Computed values

Within derived from HSE06 under pressure (with r²SCAN's cells and pressures), ScAl3C3 (space group Pbca) is found to have an absolute value of the hydrostatic deformation potential of the HSE06 band gap of 0.85 eV.